DFT-r2SCAN run on Zr2Ni6Rh [C2/m] finished: average volume per atom = 13.2 Å³ per atom
DFT-r2SCAN run on Rb2ZnI4 [P21/m] finished: average volume per atom = 44.7 Å³ per atom
DFT-r2SCAN run on Cu2Cd3Ge2S8 [P-4] finished: average volume per atom = 21.9 Å³ per atom
r2SCAN+rVV10 run on Ca2YAgTe4 [I4/mmm] finished: average volume per atom = 30.4 Å³ per atom